First-principles data

Substitutional indium on the zinc site (In<sub>Zn</sub>) (next to 1 S and 3 Te) in CdZn<sub>3</sub>S<sub>2</sub>Te<sub>2</sub> (R3m, no. 160) (1/12 substitution) was studied in DFT (r2SCAN), where its a equals 4.176 angstrom, its unit-cell parameter c equals 41.43 angstrom, its average distance from the impurity site to the 4 nearest atoms equals 2.710 angstrom and its relative variation of the volume per atom equals 2.959 %.

Within DD-PBE0, substitutional tin on the aluminum site (Sn<sub>Al</sub>) in H<sub>6</sub>AlO<sub>4</sub>I (C2/c, no. 15) (1/4 substitution) is found to have a theoretical electronic gap between occupied and empty levels of 3.247 eV, a total spin magnetic moment of the cell of 1 μB and a maximum site-projected spin moment of 0.258 μB.

Within HSE12s, the (100) surface of Na2PtTe2 (Cmc21) (7.8 Å film) is found to have an E<sub>vac</sub> − E<sub>VBM</sub> of 4.99 eV.

Substitutional gallium on the silicon site (Ga<sub>Si</sub>) (site 1 of 3) in Ti<sub>3</sub>Mo<sub>2</sub>Si<sub>3</sub>C<sub>8</sub> (P3m1, no. 156) (dopant: Ga, 11.1%) was studied in DFT (r2SCAN), where its electronic DOS in a window of about ±0.4 eV centered on the Fermi energy equals 0.324 states/eV per atom.

Hf substituting for Ti in Ti3AuC (Pm-3m) (1 in 21) was studied in PET-OMat-S (machine-learned potential), where its energy of substitution equals 0.14 eV.

Within DFT-PBEsol, Mn<sub>2</sub>Pd<sub>3</sub>Au<sub>6</sub> (C2/m, no. 12) is found to have an electronic DOS in a window of about ±0.4 eV centered on the Fermi energy of 0.397 states/eV per atom, a spin polarization near E<sub>F</sub> of -22.98 % and a maximum site-projected spin moment of 3.821 μB.

Within rev-vdW-DF2, a (001) film of WPd4 (about 8 Å thick, with Ag for the outermost Pd) is found to have an electronic DOS in a window of about ±0.2 eV centered on the Fermi energy of 1.046 states/eV per atom.

Cs<sub>2</sub>ScAgF<sub>6</sub>(110) surface (Fm-3m, no. 225) (film thickness 9.5 Å) was studied in DFT (r2SCAN), where its conduction band minimum below the vacuum level equals 3.05 eV.